Ti5Ga (Cmmm)
functional: HISS
frequency of the lowest Γ-point optical mode (negative values denote imaginary frequencies): 165.6 cm^-1

Hf₂RuRh intermetallic (P4/mmm, #123)
functional: PET-OMat-S (machine-learned potential)
frequency of the lowest Γ-point optical mode (negative values denote imaginary frequencies): 81.15 cm^-1

indium aluminum antimonide InAl₃Sb₄ (Cm, #8)
functional: DFT (PBEsol)
frequency of the lowest Γ-point optical mode (negative values denote imaginary frequencies): 37.92 cm^-1

3R-NbS₂, +0.75% shear strain between [11-20] and [1-100]
functional: HSE06+D3(BJ)
frequency of the lowest Γ-point optical mode (negative values denote imaginary frequencies): 237.3 cm^-1